DFT results

compound & space group & system & functional & remark & result \\
\hline
SiMe3(NHSiMe3) adsorbed on TiN(111), with a full layer of O in the places of the next N & - & coverage 0.68 per nm², intact & r2SCAN+rVV10 & an idealized termination; a bond of the surface opens & deformation energy of the substrate 1.51 eV; adsorbate contribution to the deformation energy 0.57 eV; interaction energy of the deformed adsorbate and surface -3.21 eV; nonlocal correlation contribution to the adsorption energy (dispersion) -0.54 eV \\
clean Mo(110) & - & C atom (bonded to H, C and S, and to Mo of the surface) of intact adsorbed thiophene, coverage 0.89 per nm² & PBEsol ΔSCF on r2SCAN+rVV10 geometries & not checked against measurements; at best metastable, as a reacted form is lower & core-level C 1s binding-energy shift (relative to C bonded to H, C and S in gaseous thiophene, after adding the adsorbate-free surface's work function) -1.79 eV \\
BAs & #216 & Frank partial at the edge of a vacancy-type faulted loop, Burgers vector 1/3⟨111⟩, line along ⟨110⟩, fault plane (111), lowest core structure found, dipole array with cores 14 Å apart & dielectric-dependent r2SCAN hybrid on r2SCAN geometries & not checked against measurements; a split core, whose energy depends on the cell & total energy per unit length of dislocation line, E$_{core}$ + E$_{el}$ + E$_{SF}$, As/B core average 1.600 eV/Å \\
Σ9 (110) twist grain boundary in fcc Cu & - & - & DFT (PBEsol) & the same calculation in r2SCAN missed its lab check & grain-boundary energy, γ$_{GB}$ 1.102 J m-2 \\
zinc-blende CdTe & #216 & $\mathrm{Pt_{Cd}}$, with the pure elements as reservoirs & hybrid DFT (HSE06) & a hybrid suits this metal reservoir poorly; not checked against measurements & defect formation energy at mid-gap 2.03 eV; lowest-formation-energy charge state at midgap 0.00 e; formation energy in the +1 charge state with the Fermi level at the valence band maximum 1.90 eV; formation energy in the 0 charge state with the Fermi level at the valence band maximum 2.03 eV; formation energy in the -1 charge state with the Fermi level at the valence band maximum 3.02 eV \\
the gas-phase dissociation Mo(NtBu)H2 → MoH2 + NtBu & - & - & B2GP-PLYP-D3(BJ)//ωB97X-D3(BJ) & not checked against measurements & bond dissociation energy (BDE) at 0 K 4.80 eV \\
gas-phase reaction LaCp2(iBu) → LaCp2 + iBu & - & - & a collision-limit estimate on CCSD(T)//PBE0-D3(BJ) & not checked against measurements; a large T1 diagnostic & upper bound on log10(k∞/s⁻¹) at 200 °C -10.9; upper bound on log10(k∞/s⁻¹) at 300 °C -5.6; upper bound on log10(k∞/s⁻¹) at 400 °C -1.9 \\
diamond cubic Si & Fd-3m & interstitial Fe next to interstitial H, charge +1, spin 1, about Cs symmetry, nucleus: Si with 4 Si at 2.34 to 2.36 Å and 1 H at 2.41 Å, 4.63 Å from the atom with the most spin & DD-PBE0 on HSE06 geometries & - & net spin within the atom's Voronoi cell -0.007 electrons \\
m-Hf$_{0.5}$Zr$_{0.5}$O$_{2}$ (100) slab in vacuum (P21/c, 6 cation layers) & - & Hf and Zr in alternate planes, with 1 × (3 O replaced by 2 N) on each face per 27 Å² cell & r2SCAN+rVV10 & not checked against measurements & (d_1,2 − d$_{bulk}$)/d$_{bulk}$ for cation planes numbered from the surface (mean over both sides of the slab) -8.4 %; (d_2,3 − d$_{bulk}$)/d$_{bulk}$ for cation planes numbered from the surface (mean over both sides of the slab) 0.2 %; (d_3,4 − d$_{bulk}$)/d$_{bulk}$ for cation planes numbered from the surface (mean over both sides of the slab) -0.3 % \\
the gas-phase dissociative ionization e⁻ + SiF2(OSiH3) → SiF2⁺ + SiH3O + 2 e⁻ & - & - & CCSD(T)//ωB97X-D3(BJ) & not checked against measurements & thermodynamic energy threshold E$_{thr}$ at 0 K 14.45 eV \\
a-Al$_{2}$O$_{3}$ slab with 7.2 surface OH per nm² & - & reaction O-H* + AlMe2(OiPr) → O-AlMe2* + iPrOH (AlMe2(OiPr) = isopropoxodimethylaluminium) at a full inhibitor layer of acetic acid (bound by AcOH + OH* → C2H3O2* + H2O; 5.4 per nm²), less one molecule per cell,, 1.11 nm² cell & r2SCAN+rVV10 & one patch of a glass that a learned potential made; the reference layer relaxed to a lower form; the slab has a lower form & Bader partial charge on the reacting H atom in the transition-state structure 0.62 e; Bader partial charge on the reacting Al atom in the transition-state structure 2.44 e \\
otherwise H-terminated Si(001)-(2×1) & - & reaction BH2* + H* → BH* + H2(g) (elimination from an adsorbed fragment; the group's H leaves with the other site's H) at neighbouring atoms of two dimers in one row (Ge-BH2 and Ge-H), 2.36 nm² cell & r2SCAN+rVV10 & other bonds change too; the surface rearranged as it relaxed & ΔZPE‡ -0.14 eV \\
P6₃mc phase of ZnO with 2.08% of its zinc atoms replaced by indium (8.8×10²⁰ cm⁻³) & - & periodic array of neutral dopants, at the undoped r2SCAN lattice, no spin-orbit coupling & HSE06 on r2SCAN geometries & this method missed its lab check & m*$_{opt}$ ∥ c (undoped host, rigid bands, same n) 0.408 m_e; free-carrier optical mass for light polarized perpendicular to c (rigid-band host, equal electron concentration) 0.425 m_e \\
amorphous InGaZnO4 of low density (5.24 g/cm³) & - & In atom (bonded to 5 O; 3.73 Å from the defect) at interstitial H (charge -1; as H on metal; nearest metals Zn at 1.7 Å, Zn at 1.8 Å, Zn at 3.5 Å, Ga at 3.6 Å and In at 3.7 Å) & HSE06 on r2SCAN geometries & such values missed their lab check, which had only other elements; a learned potential made the glass; usually not the lowest form at this charge; includes a lasting rearrangement of the glass & quadrupole coupling constant C_Q of ¹¹⁵In 233 MHz \\
gaseous tBuF & - & name: tert-butyl fluoride & ωB97X-D3(BJ) & - & E$_{ZPE}$ 3.379 eV \\
iPr-dad adsorbed on Co/Si-terminated CoSi(100) precovered with 15.4 Si per nm² & - & 1.56 nm² cell, iPr-dad: 1,4-diisopropyl-1,4-diazabutadiene & rev-vdW-DF2 & the surface itself rearranges; an adsorbed state may be short-lived; the layer is metastable & shortest N–Si bond length between adsorbate and surface 1.74 angstrom; shortest C–Si bond length between adsorbate and surface 1.91 angstrom; longest C–C bond in the adsorbed species 1.57 angstrom; max. C-N bond length (adsorbate) 1.47 angstrom \\
t-phase ZrO$_{2}$ (space group P42/nmc) with 12.5 cation% Sc and 12.5 cation% Nb & - & stress-free, one quasi-random Zr24Sc4Nb4O64 cell & DFT (PBEsol) & the same calculation in r2SCAN+rVV10 missed its lab check & energy relative to the polar orthorhombic Pca2_1 phase 25.5 meV per formula unit \\
single interstitial Sn atom in a-Ta$_{36}$Si$_{14}$N$_{50}$ & - & relaxed from the largest voids, mean over sites & DFT (r2SCAN) & not checked against measurements; a learned potential made the glass; the glass settled further at some sites & heat of solution relative to bulk Sn 1.90 eV \\
C14 ReBe$_{2}$ & - & r2SCAN structure & r2SCAN with spin–orbit coupling + Boltzmann transport with a constant mean free path & not checked against measurements & Δρ$_{⊥}$/ρ$_{0}$ (orbital, averaged over three axes, Bλ = 100 T·nm) 1.1 %; Δρ$_{⊥}$/ρ$_{0}$ (orbital, averaged over three axes, Bλ = 1000 T·nm) 36 %; longitudinal orbital MR (three-axis average, field × mean free path = 100 T nm) 0.41 %; longitudinal orbital MR (three-axis average, field × mean free path = 1000 T nm) 11 % \\
the aqueous cleavage of the Si-O bond of Si(SiH3)3-OH (a cluster model of silicon) by HF2⁻ & - & 3 further explicit waters, etchant at 1 mol/L, associative path & r2SCAN-D4/SMD//B3LYP-D4 & this method missed its lab check & ΔG$_{RC}$ relative to isolated reactants (T = 25 °C) 14.4 kJ mol⁻¹; Gibbs free energy of the first transition state (Si-F bond formation and 2 H transfers) relative to the separated reactants at 25 °C 49.7 kJ mol⁻¹; relative Gibbs energy of the intermediate adduct (25 °C, separated reactants taken as zero) 42.6 kJ mol⁻¹; Gibbs energy ΔG of the post-reactive complex relative to the reactants at infinite separation (25 °C) 6.9 kJ mol⁻¹ \\
(33$\bar{6}$2) twin boundary of MoP with the WC structure & - & - & DFT (r2SCAN) & not checked against measurements & grain-boundary energy γ$_{GB}$ 1.814 J m-2; interfacial excess volume per unit area 0.26 angstrom \\
amorphous 3:1:1 indium-gallium-zinc oxide & - & O atom (bonded to 1 In and 2 Ga at 1.83 to 2.21 Å), defect-free, quenched sample 3 & HSE06 on r2SCAN geometries & such values missed their lab check; a learned potential made the glass & nuclear quadrupole coupling constant C_Q of ¹⁷O 5.14 MHz \\
Pt/h-BN free-standing monolayer with a pentagon-heptagon grain boundary, tilt angle 21.8°, homoelemental N-N bonds (one Pt atom) & - & where it lands from above, in a periodic sheet of 96 atoms & r2SCAN+rVV10 & the cell has a second, opposite boundary & ε$_{HOMO}$ relative to E$_{vac}$ on the atom's side -5.25 eV; E$_{LUMO}$ − E$_{vac}$ (atom side) -2.87 eV \\
gaseous MoCl2I & - & name: dichloroiodomolybdenum & ωB97X-D3(BJ) & - & Hirshfeld charge on Mo 0.49 e; partial charge per Cl atom (Hirshfeld) -0.18 e; Hirshfeld charge on I -0.12 e; spin population (Hirshfeld) of the molybdenum atom 2.70; Hirshfeld N$_{α}$ − N$_{β}$ for each Cl atom 0.10; spin population (Hirshfeld) of the iodine atom 0.10 \\